DFT results

Formula & Space group & Case & Functional & Remark & Result \\
\hline
CaMg2Sb2 & P-3m1, trigonal & at 4 GPa & GGA-PBEsol & - & shear modulus (Hill average) 31.73 GPa; Young's modulus (Hill average) 80.63 GPa; elastic constant C11 103.2 GPa; elastic constant C12 43.49 GPa; elastic constant C13 37.29 GPa \\
WAl & Pm-3m, cubic & - & RPA@r2SCAN & doubtful: it includes the strain energy of another functional's geometry & energy relative to the P4/nmm structure 445.9 meV/atom \\